Within GGA-PBEsol, the band of the wag of NH2 bonded to Si (mixed with the Si-N stretch of NH2 bonded to Si; the lower in wavenumber of 2 such; one mode per cell) at the reacting site after the step N-H* + MoO2Cl2 → N-MoO2Cl* + HCl on Si(100)-(2×1), with one NH2 and one H on each dimer, and every NH2 on the same side of the row (1.2 nm² cell) (remark: the product may have lower forms) is found to have a harmonic vibrational frequency of 448 cm⁻¹.